Computed values

## CaTaO2N [Pmc21]
r²SCAN results
band edge's slope at 300 K (valence edge at a fixed lattice): 0.26 meV/K
band edge's zero point shift (valence edge at a fixed lattice): 218 meV
band edge's shift at 300 K (valence edge at a fixed lattice): 263 meV

## monoclinic ordered CdSnSb0.5P1.5 [C2, No. 5]
r2SCAN+rVV10 results
rms displacement along one axis at 298 K (Cd): 0.130 Å
rms displacement along one axis at 298 K (Sn): 0.104 Å
rms displacement along one axis at 298 K (Sb): 0.110 Å
rms displacement along one axis at 298 K (P): 0.107 Å

## orthorhombic Ba5P9 [Fdd2, No. 43]
r2SCAN+rVV10 results
rms displacement along one axis at 298 K (Ba): 0.120 Å
rms displacement along one axis at 298 K (P): 0.128 Å

## cubic Li3Bi
r²SCAN results
electron Frohlich coupling: 0.682
electron polaron binding: 20 meV
electron polaron mass: 0.38 m_e
mean longitudinal polar phonon: 29 meV

## hexagonal La3AuGeSe7 [P6_3, No. 173], temp. 600 K
r2SCAN+rVV10 results
frequency below which heat is carried (50%): 29 cm-1
frequency below which heat is carried (90%): 78 cm-1

## AgBiZnO4 [Imma], electrons
r2SCAN with spin–orbit coupling results
remark: The undoped crystal's own electrons and holes change the coefficient by 10 μV/K or more up to 10²⁰ per cm³ at 300 K, up to 10²⁰ at 600 K and up to 10²⁰ at 900 K, and the second set's often at heavier doping and lower temperature too. Those values hang on the overlap, and on giving electrons and holes the same relaxation time. r2SCAN can close a real gap. HSE06 gives these bands a gap of 0.37 eV
Seebeck coefficient at 600 K (doping 1e+18 per cm³): -59 μV/K
Seebeck coefficient at 600 K (doping 1e+19 per cm³): -59 μV/K
Seebeck coefficient at 600 K (doping 1e+20 per cm³): -63 μV/K
Seebeck coefficient at 600 K (doping 1e+21 per cm³): -35 μV/K

## cubic AuIn5S8 [F-43m, No. 216]
r2SCAN with spin–orbit coupling results
remark: The undoped crystal's own electrons and holes change the coefficient by 10 μV/K or more up to 10²⁰ per cm³ at 300 K, up to 10²⁰ at 600 K and up to 10²¹ at 900 K, and the second set's often at heavier doping and lower temperature too. Those values, of which some even have their sign reversed, hang on the gap, and on giving electrons and holes the same relaxation time. r2SCAN usually makes a gap too narrow. HSE06 gives these bands a gap of 0.56 eV
undoped Seebeck coefficient (300 K): -104 μV/K
undoped Seebeck coefficient (600 K): -82 μV/K
undoped Seebeck coefficient (900 K): -79 μV/K

## monoclinic Hf3O3N2 [Cm, No. 8]
r²SCAN results
highest phonon frequency: 818 cm-1
highest longitudinal phonon frequency at gamma: 800 cm-1
mean phonon frequency: 367 cm-1
Debye temperature of the mean phonon frequency: 704 K
widest phonon gap: 16 cm-1
zero point energy: 68.2 meV/atom

## monoclinic ZnAs2 [P2_1/c, No. 14]
r²SCAN results
rms displacement along one axis (Zn, 0 K): 4.7 pm
rms displacement along one axis (Zn, 300 K): 10.4 pm
rms displacement along one axis (As, 0 K): 4.1 pm
rms displacement along one axis (As, 300 K): 9.1 pm

## rhombohedral alite (Ca3SiO5)
r²SCAN results
electron Frohlich coupling: 2.89
electron polaron binding: 172 meV
electron polaron mass: 0.96 m_e
hole Frohlich coupling: 7.35
mean longitudinal polar phonon: 57 meV

## rutile-type CaCl2, hole carriers
HSE06 with spin–orbit coupling results
Seebeck coefficient at 900 K (doping 1e+18 per cm³): 762 μV/K
Seebeck coefficient at 900 K (doping 1e+19 per cm³): 564 μV/K
Seebeck coefficient at 900 K (doping 1e+20 per cm³): 368 μV/K
Seebeck coefficient at 900 K (doping 1e+21 per cm³): 193 μV/K

## orthorhombic CrO(OH) [Pmn2_1, No. 31], temp. 600 K
r2SCAN+U results
cubic forces at classical thermal displacements percent of harmonic: 21
four phonon percent of heat carrying phonons scattering: 9
tunnelling percent of conductivity: 1